DFT results

With r2SCAN+U, we obtain for Mg2FeIrO6 (R3) an rms displacement of Mg along c at 298 K of 0.075 Å, a r.m.s. amplitude of thermal vibration of Mg transverse to the c-axis at T = 298 K of 0.070 Å, an rms displacement of Fe along c at 298 K of 0.066 Å, a r.m.s. amplitude of thermal vibration of Fe transverse to the c-axis at T = 298 K of 0.064 Å, an rms displacement of Ir along c at 298 K of 0.052 Å and a r.m.s. amplitude of thermal vibration of Ir transverse to the c-axis at T = 298 K of 0.050 Å.
With r²SCAN, we obtain for MgIrO4 (Pnc2) an rms vibrational amplitude of Mg in the a direction at 298 K of 0.067 Å, an rms displacement u_rms of Mg along [010] at T = 298 K of 0.077 Å, an rms displacement of Mg along c at 298 K of 0.073 Å, an rms vibrational amplitude of Ir in the a direction at 298 K of 0.049 Å, an rms displacement u_rms of Ir along [010] at T = 298 K of 0.050 Å and an rms displacement of Ir along c at 298 K of 0.047 Å.